Simulation summary

HSE predicts that potassium strontium yttrium telluride (KSr2YTe4) in Cmmm has a theoretical minimum direct band gap of 2.19 eV and a theoretical band gap with SOC of 1.92 eV.